Computed values

PBE predicts that cryolite-type Na3YBr6 (P21/c) has a rigidity modulus of 6.9 GPa and an E-modulus of 18 GPa.